Within r2SCAN, NaAgF6 in R-3m (at 1.5 GPa) is found to have a volume of 12.6 Å³/atom.